Simulation summary

- C15 Laves phase BaPd2 [No. 227]: r2SCAN + spin-orbit coupling (remark: The undoped crystal's own electrons and holes change the coefficient by 10 μV/K or more up to 10²⁰ per cm³ at 300 K, up to 10²⁰ at 600 K and up to 10²¹ at 900 K, and the second set's often at heavier doping and lower temperature too. Those values, of which some even have their sign reversed, hang on the overlap, and on giving electrons and holes the same relaxation time. HSE06 gives these bands no gap) undoped Seebeck coefficient (300 K) -28 μV/K, undoped Seebeck coefficient (600 K) -43 μV/K, undoped Seebeck coefficient (900 K) -47 μV/K
- trigonal Ti3TaAl2C2 [No. 156]: r2SCAN superconducting temperature at other mu star (0.10) 0.00 K, superconducting temperature at other mu star (0.16) 0.00 K
- tetragonal KBS2O8 [No. 130], at a temperature of 300 K: r2SCAN frequency below which heat is carried in 100 nm grains (50%) 69 cm-1, frequency below which heat is carried in 100 nm grains (90%) 577 cm-1
- trigonal AlSiCN [No. 156]: r2SCAN largest shear thickness coupling k2 2.4 %, largest clamped film e31f 0.60 C/m², largest harvesting figure 4.4 GPa
- hexagonal VW3Se8 [No. 187]: r2SCAN+rVV10 energy of formation -0.67 eV/atom
- orthorhombic K2CuVS4 [No. 70]: r2SCAN + spin-orbit coupling (remark: The undoped crystal's own electrons and holes change the coefficient by 10 μV/K or more up to 10¹⁸ per cm³ at 900 K, and the second set's often at heavier doping and lower temperature too. Those values hang on the gap, and on giving electrons and holes the same relaxation time. r2SCAN usually makes a gap too narrow. HSE06 gives these bands a gap of 2.29 eV) undoped Seebeck coefficient (900 K) 304 μV/K
- trigonal LaCrTiO6 [No. 163]: HSE06 electronic permittivity 5.64, refractive index 2.38, birefringence 0.367, reflectance below the gap 0.166, electronic polarisability 16.5 Å³ per formula unit
- rhombohedral Y2(SO4)3 [No. 167], hole transport: r2SCAN + spin-orbit coupling (remark: The holes are so heavy that they may hop rather than move in bands, which the calculation assumes) Seebeck coefficient at 900 K (doping 1e+18 per cm³) 864 μV/K, Seebeck coefficient at 900 K (doping 1e+19 per cm³) 666 μV/K, Seebeck coefficient at 900 K (doping 1e+20 per cm³) 468 μV/K, Seebeck coefficient at 900 K (doping 1e+21 per cm³) 269 μV/K